With G0W0@r²SCAN, we obtain for InS (indium(II) sulfide) (Pnnm) (start: r²SCAN) an excess of the least direct gap over the band gap by G0W0 from r2SCAN of 0.31 eV.